Computed values

Task: estimate the GGA-PBEsol result for O8SnTi2Zr (I-4) (-1.2% uniaxial strain along [001]).
Answer: volume 10.6 Å³/atom

Q: What does rev-vdW-DF2 give for B2N3Sb (Fmm2)?
A: The volume is 11.3 Å³/atom.

Q: What does GFN1-xTB (tight binding) give for MoS8TaW2 (Pmm2) (+1.6% uniaxial strain along [100])?
A: The volume is 17.2 Å³/atom.

Task: estimate the r²SCAN result for Al12CuRu (Amm2).
Answer: volume 15.5 Å³/atom

Q: What does MACE-MPA-0 (machine-learned potential) give for HfO8Ti2V (Pmmm) (+1% uniaxial strain along [001])?
A: The volume is 11.2 Å³/atom.

Q: What does r²SCAN give for ordered CdTe0.75Se0.25 (P-43m) (+3% biaxial strain in the (111) plane)?
A: The volume is 34.8 Å³/atom.

Q: What does PET-OMat-S (machine-learned potential) give for CrN5Ti3Zr (I4mm) (-2.4% biaxial strain in the (001) plane)?
A: The volume is 9.8 Å³/atom.

Task: estimate the Stillinger-Weber (force field) result for ordered Zn0.5Hg0.5Se0.75Te0.25 (Pm).
Answer: volume 26.6 Å³/atom